DFT results

Crystal & Space group & System & Method & Remark & Result \\
\hline
ScTaO$_{2}$ & Pnnm, no. 58 & biaxially strained by +1% in the (100) plane & DFT-PBEsol & - & cell parameter a 4.916 Å; lattice constant b 6.149 Å; cell parameter along the c axis 2.859 Å; ρ 9.912 g/cc; mean nearest-neighbour distance 2.251 Å; minimum first-shell distance around O 2.251 Å \\
Ti$_{7}$NbC$_{4}$ & R3m, no. 160 & - & DFT-r2SCAN & - & DOS within ~0.4 eV of E$_{F}$ 0.526 states/eV per atom \\
Mn$_{2}$SeO$_{4}$F$_{2}$ & C2/c, no. 15 & - & PBE+U & - & E$_{form}$ -1.96 eV atom⁻¹ \\
ScAsSe$_{2}$Te & - & ultrathin sheet, at the lattice parameters of ScSbSe$_{2}$Te & HSE06+D3(BJ) & doubtful & ionization energy 5.11 eV \\
Sc$_{2}$BiO$_{4}$Br & P4/mmm, no. 123 & - & MACE-MPA-0 (machine-learned potential) & - & E$_{form}$ -2.55 eV atom⁻¹ \\
ZrSnS$_{4}$ & - & ultrathin sheet, at the lattice parameters of ZrSnSe$_{4}$ & DFT-HSE06 & - & ionization energy 7.34 eV \\
Sn2ZrTiO6 & Pmm2 & - & DFT-r2SCAN & - & longest O bond length in the first coordination shell 2.123 Å \\
Sn3Pb3Si2 & P3m1 & +2% uniaxial strain along [1-100] & DFT-HSE06 & doubtful: the step to a band edge, which was taken from another method's bands, may not hold here & calculated band-gap energy 0.00 eV \\
WMoSeTe3 & P3m1 & at 3 GPa & rev-vdW-DF2 & - & relative volume variation -5.799 % \\
VHfTaSe$_{6}$ & P3m1, no. 156 & biaxially strained by +3% in the (0001) plane & DFT-r2SCAN & - & DOS within ~0.2 eV of E$_{F}$ 0.449 states/eV per atom; electron spin polarization in an energy window around E$_{F}$ 46.18 %; largest single-site spin moment (m$_{max}$) 1.534 μ_B \\
GaSc$_{3}$N$_{4}$ & Imma, no. 74 & - & LAK & doubtful: it includes the strain energy of another functional's geometry & energy relative to the P4/mmm ordering -0.785 meV/atom \\
ζ-CoZn$_{13}$ & - & - & LDA (VWN) & - & DOS within ~0.4 eV of E$_{F}$ 0.241 states/eV per atom \\